{"formula": "4H-SiC", "sg": "P63mc", "case": "Mo on Si's site, 4H polytype, charge 0, spin 1, on the quasi-cubic site of Si, about C3v symmetry", "xc": "r2SCAN on HSE06 geometries", "total carbon spin population [electrons]": 0.22, "total molybdenum spin population [electrons]": 1.52, "total silicon spin population [electrons]": 0.27}